Formula; Space group; System; Theory; Result; measured
MgMn2O4; I41/amd; -; r2SCAN; magnetic moment 0.00 μB per atom; MgMn2O4 (phase not stated): saturation moment per atom 0.029 μB (4.2 K, approximate)
CsNaBe2O3; P-1; -; r2SCAN+rVV10; "density 3.52 g/cm³; cohesive energy 4.90 eV/atom"; -
CsCuF4; I4/mcm; -; r2SCAN; formation energy -2.14 eV per atom; -
KMnHCl2; P4/mmm; -; r2SCAN+U+rVV10; "largest atomic moment 3.85 μB; magnetisation 0.00 T; lead of parallel spins over the best other order -50 meV per magnetic atom"; -
Na2Al2Ti3O9; P-3m1; no spin; r2SCAN; "density 3.28 g/cm³; cohesive energy 6.03 eV/atom; states at Fermi level 0.48 per eV per atom"; -
Th2USb2As3; P4/nmm; -; r2SCAN; volume 26.6 Å³ per atom; -
lithium barium fluoride; Pm-3m; -; r2SCAN; "density 5.29 g/cm³; energy above competing phases -17 meV/atom; cohesive energy 5.03 eV/atom"; density 5.2 g/cm³
LaP; P63/mmc; -; PBE; "density 5.16 g/cm³; energy above competing phases 94 meV/atom; cohesive energy 5.36 eV/atom; states at Fermi level 0.13 per eV per atom"; LaP (Fm-3m): density 5.22 g/cm³, cohesive energy 1050 kJ/mol (heats of formation)